Calculated properties

crystal, space group, case, method, remark, result
(110) CaAg2TeSe4 surface, #74, slab thickness = 5.7 Å, HSE06 hybrid DFT, -, electron affinity 4.12 eV
Rh3NiZn4 intermetallic, #123, "rhodium-site iridium (8-fold site), 1/12 substitution", r2SCAN+SOC, -, energy of substitution 0.52 eV
CO2, #5, -, r2SCAN meta-GGA, -, me* 1.82 m0
FeAl3 intermetallic, #136, -, r2SCAN-L, -, median ħω of optical transitions 2.802 eV
FeCu2Al4 intermetallic, #139, "(101) slab, slab thickness = 11.5 Å", r2SCAN meta-GGA, -, average distance from each atom to its closest neighbor 2.428 Å; film thickness (nucleus to nucleus) 10.38 Å; minimum atomic pair distance r_min 2.398 Å
SrAu2Ga2Sn, -, "(11-20) film, about 9 Å thick, with Cd for the outermost Au", DFT (PBEsol), -, work function Φ 3.77 eV
Nb6MoSn, Pm-3, "Pb substituting for Sn, 1 in 4", DFT (PBEsol), -, "near-Fermi-level density of states (DOS, window half-width ≈ 0.4 eV) 0.739 states/eV per atom"
Pd12CuSn3 intermetallic, #123, "neutral copper on the tin site (site 2 of 2), supercell size: 32 atoms, reference: pure elements", r2SCAN+SOC, doubtful: it includes the strain energy of another functional's geometry, defect formation energy 1.75 eV
Al2Ga3N3As2, #5, -, PET-MAD-S 1.6 (machine-learned potential), -, volume 14.9 Å^3/atom
CaLa2Pt2 intermetallic, #127, "neutral platinum interstitial, supercell size: 30 atoms", r2SCAN+SOC, -, "near-Fermi-level density of states (DOS, window half-width ≈ 0.4 eV) 0.717 states/eV per atom"
Nb5Ru6Pt, C2/m, "Zr substituting for Nb (site 3 of 3), 1 in 10", HSE06 hybrid DFT, "doubtful: the cells may differ in a second way, such as a distortion that only some of them made, so their differences needn't come from the stated change", energy of substitution -0.80 eV
zirconium germanide (Zr2Ge), #129, "(001) slab, slab thickness = 7.7 Å", DFT-LDA, -, "near-Fermi-level density of states (DOS, window half-width ≈ 0.2 eV) 1.411 states/eV per atom"
Cu8GaAl2 intermetallic, #2, "(100) slab, slab thickness = 10.6 Å", HSE06 hybrid DFT, doubtful: it includes the strain energy of another functional's geometry, surface formation energy 1.57 J/m²
barium strontium arsenide (Ba3SrAs), #166, "barium-site potassium, 1/21 substitution", HSE06 hybrid DFT, doubtful: it includes the strain energy of another functional's geometry, energy of substitution 0.82 eV
indium gallium phosphide (InGa5P6), #146, "indium-site silicon, 1/4 substitution", r2SCAN meta-GGA, -, average distance from the impurity site to the 4 nearest atoms 2.295 Å; volume change per atom -1.275 %
nickel aluminum telluride (Ni6AlTe2), #8, "neutral nickel on the tellurium site (5-fold site), supercell size: 36 atoms, reference: pure elements", r2SCAN meta-GGA, -, defect formation energy 2.86 eV
titanium cobalt germanide (TiCo4Ge6), #121, "(001) slab, slab thickness = 12.7 Å", r2SCAN meta-GGA, -, average distance from each atom to its closest neighbor 2.331 Å; film thickness (nucleus to nucleus) 12.38 Å; minimum atomic pair distance r_min 2.223 Å
HfScZr6Sb4P4, Cm, -, HSE06 hybrid DFT, doubtful: it includes the strain energy of another functional's geometry, formation energy -1.30 eV atom⁻¹
zinc bismuth manganese oxide (ZnBi2MnO6), #146, "neutral oxygen interstitial, supercell size: 30 atoms, reference: pure elements", r2SCAN meta-GGA, -, defect formation energy 1.29 eV
ZrI2, -, "neutral I vacancy (site 1 of 2) in a sheet, 36-atom cell, I-rich", DFT (PBEsol), -, defect formation energy 3.43 eV
Pt2Au2Mg3Ag intermetallic, #166, -, DFT (PBEsol), -, volume 16.5 Å^3/atom
In4AlP3As2, Cm, "Ge substituting for As, 1 in 6", PET-OMat-S (machine-learned potential), -, energy of substitution 1.25 eV
Mg3RhPt2 intermetallic, #164, -, optPBE-vdW, doubtful: it includes the strain energy of another functional's geometry, formation energy -0.80 eV atom⁻¹
SiO2, #12, "silicon-site palladium (site 1 of 2), 1/12 substitution", r2SCAN meta-GGA, -, net magnetic moment of the simulation cell (spin only) 2 μ_B; maximum site-projected spin moment 0.837 μ_B